First-principles data

Q: What does RPBE//rev-vdW-DF2 give for the elementary step N2H4(ad) → NH2NH(ad) + H(ad) on acac-modified Ir(211) (ligand density 1.6 nm⁻²) (1.82 nm² cell, acac: acetylacetonate) (remark: not checked against measurements; the layer rearranges into a higher form than its reference, and a lower one may exist; the layer has a lower arrangement that the search missed; the search may have missed a lower arrangement of the layer)?
A: The reaction energy (each species adsorbed separately) is -0.36 eV.

Task: estimate the RPBE//rev-vdW-DF2 result for the step SiBrN(CH3)2* → N(CH3)2* + SiBr* on the tetragonal polymorph of MoSi2, (110) facet, Mo/Si-terminated (remark: not checked against measurements).
Answer: reaction energy (each species adsorbed separately) 0.36 eV